DFT results

formula  symmetry  system  method  result
rhombohedral BaCaF₄  R3̄m  +1.5% (112̄0) biaxial strain, out-of-plane dimension fixed  DFT (PBEsol)  mean NN distance 2.431 Å; shortest Ba–X distance (X in the first shell) 2.618 Å; longest Ba–X distance (X = first-shell neighbor) 2.690 Å
trigonal HfS₅Se₅Zr₄  P3m1  at the lattice parameters of HfTi₄S₅Se₅  PBE+D3(BJ)  mean NN distance 2.555 Å; average distance from the Zr site to its 6 nearest neighbors 2.557 Å
orthorhombic Ag₃Pt₃Si₂  Pmmm  at the lattice parameters of Pd₃Pt₃Si₂  DFT (PBEsol)  mean NN distance 2.648 Å; average distance from the Ag site to its 12 nearest neighbors 2.723 Å
monoclinic HfO₆Sr₂Zr  P2₁/c  +2.4% (001) biaxial strain, out-of-plane dimension fixed  DFT (r2SCAN)  mean NN distance 2.205 Å; shortest Zr–X distance (X in the first shell) 2.113 Å; longest Zr–X distance (X = first-shell neighbor) 2.145 Å